* Cd2Mn2SSe3 (P1), +1.2% uniaxial strain along [001]: AK13 hole eff. mass (directional harmonic avg.) 1.101 mₑ, largest local spin magnetic moment μ_spin 4.499 μ_B
* Cs2NaYbCl6 (Fm-3m), -1.2% biaxial strain in the (001) plane: DFT (PBEsol) (remark: doubtful) hole eff. mass (directional harmonic avg.) 1.629 mₑ
* C₆H₁₈Si₂Po (C2/c): r2SCAN+rVV10 hole eff. mass (directional harmonic avg.) 2.647 mₑ
* C₇H₃IN₄ (P2₁), at a pressure of 4.5 GPa: rVV10 hole eff. mass (directional harmonic avg.) 0.887 mₑ
* C₆Al₂Cl₁₀N₂Se₄ (P1̄): HSE06+D3(BJ) (remark: doubtful) hole eff. mass (directional harmonic avg.) 4.020 mₑ
* ordered K₀.₅Li₀.₅Sn₂Cl₅ (I422), at a pressure of 3 GPa: DFT (r2SCAN) hole eff. mass (directional harmonic avg.) 1.013 mₑ
* C5FeO5 (C2/c), at 8 GPa: HSE06+D3 (remark: doubtful) hole eff. mass (directional harmonic avg.) 4.953 mₑ
* ordered RhI₂.₅Br₀.₅ (Cm): r2SCAN+rVV10 (remark: doubtful) hole eff. mass (directional harmonic avg.) 1.563 mₑ
* ordered Ga₂CS₀.₅Se₀.₅ (I4̄): DFT (PBEsol) hole eff. mass (directional harmonic avg.) 0.272 mₑ, Voigt–Reuss–Hill shear modulus 60.18 GPa, Hill Young's modulus EH 152.9 GPa, C11 167.6 GPa, C12 79.49 GPa
* C₇H₆P₂ (P2₁): TASK (remark: doubtful) hole eff. mass (directional harmonic avg.) 4.913 mₑ
* thiogallate-type CdAl₂Se₄, (001) biaxial strain, ε = +0.8%: DFT-LDA (remark: doubtful) hole eff. mass (directional harmonic avg.) 0.375 mₑ
* ordered In₀.₅Ga₀.₅F₃ (R3̄): MN15-L hole eff. mass (directional harmonic avg.) 2.956 mₑ